compound & symmetry & case & functional & theoretical smallest direct gap [eV] \\
\hline
trigonal B$_{2}$NP (11-20) & P3m1, #156 & 7.2 Å film & DFT-PBE & 1.183 \\
trigonal In$_{2}$SeS & P3m1, #156 & 2D slab, 2 layers & vdW-DF-C09 & 1.272 \\